As vacancy with added NH near the interface of Al2O3 on As-terminated In0.5Ga0.5As(001), depth 1.1 Å in the In₀.₅Ga₀.₅As, upper As-terminated (001) face against Al₂O₃, interface 1 by r²SCAN (remark: one site in one model; shallow levels aren't counted) -> charge state with the lowest formation energy at every Fermi level in the In₀.₅Ga₀.₅As gap 1 e